First-principles data

We ran r2SCAN molecular dynamics on the recoil ejection of Sr from the surface of bare tetragonal SrTiO3(001), TiO2-ended (kick along the outward normal to the Sr atom, which has 12 Sr-O bonds to the surface and lies 1.85 Å below the highest atom, 1.21 nm² cell at 0 K, one trajectory after a recoil of 21.69 eV) and found that its force on strontium directed back towards the surface at 139.5 fs is 1.37 eV/Å, its force on strontium directed back towards the surface at 160.5 fs is 0.92 eV/Å and its force on strontium directed back towards the surface at 184.5 fs is 0.38 eV/Å.